Calculated properties

[r2SCAN meta-GGA] Ga2Sc2Mg(100) slab (space group P4/mbm), 7.2 Å film: surface energy = 1.56 J m-2